Calculated properties

non-crystalline InGaZnO4, 13 O atoms (those within 4 Å of the defect) at an O vacancy (charge 0; the missing O was bonded to 1 In, 2 Ga and 1 Zn; nearest metals In at 1.6 Å, Zn at 2.0 Å, Ga at 2.3 Å, Ga at 2.5 Å and Ga at 2.8 Å) by r²SCAN (remark: not checked against measurements; a learned potential made the glass) => mean initial-state O 1s core-level shift (CLS) in binding energy vs. the same atoms without the defect 0.13 eV